At the r2SCAN level, Cd at a substitutional site in Cu (1 in every 27 substituted) (remark: doubtful) shows a density of states within about 0.4 eV of the Fermi level of 0.261 states/eV per atom. At the rVV10 level, a sheet of Hf2Zr2VSe10 (C2/m) (1 layer) shows a cleavage energy of 0.42 J/m2. At the PBEsol level, As₅Ga₄In₃P₂ (Cm) shows a shear modulus (Hill average) of 36.68 GPa, a Young's modulus (Hill average) of 92.78 GPa, a highest zone-centre vibration of the computed cell of 347.1 cm⁻¹, a Poisson's ratio (Hill average) of 0.265, a Vickers hardness (empirical estimate) of 5.538 GPa and a longitudinal speed of sound in a polycrystal of 4.692 km/s. At the r2SCAN level, the MoO₂Sc(101̄0) surface (R3̄m) (thickness t = 8.7 Å) (remark: doubtful: the cells may differ in a second way, such as a distortion that only some of them made, so their differences needn't come from the stated change) shows a surface energy of 0.77 J/m2. According to HSE06, the CaPd₂Sn(101̄0) surface (P6₃/mmc) (thickness t = 11.8 Å) has a calculated band gap of 0.00 eV. According to r2SCAN+SOC, a neutral N vacancy (5-fold site) in Hf₄N₅ (I4/m) (N-rich case, periodic cell with 36 atoms) (remark: doubtful: it includes the strain energy of another functional's geometry) has a defect formation energy of 3.96 eV. At the PBEsol level, Ag substituting for Pt (next to 6 Zn) in La2Pt5Zn5 (Pmmm) (1 in 10) shows a substitution energy of 1.07 eV. According to PBEsol, Te substituting for Cl (2-fold site) in a sheet of PuCl3 (1 in 24) has a lattice constant a of 3.854 Å, a lattice constant b of 8.446 Å, a height between the outermost atoms of 4.483 Å, a mean distance from the doped site to its 2 nearest neighbours of 2.955 Å and a change in area per atom of 0.232 %.